First-principles data

rVV10 gives AuNaI3(010) (C2/m) (8.1 Å thick film) an electron affinity of 5.3 eV.

r2SCAN+D4+SOC predicts that BiCaO2Cl(010) (P21/m) (4.1 Å thick film) has an ionization energy of 6.4 eV.